crystal; case; functional; remark; C_Q(¹⁷O) [MHz]
amorphous InGaZnO4 (a-InGaZnO4); O atom (bonded to 1 In, 1 Ga and 1 Zn at 1.95 to 2.03 Å), quenched sample no. 2, free of defects; LAK on r²SCAN geometries; "such values missed their lab check; a learned potential made the glass; the sign means little, as η is near 1"; -4.45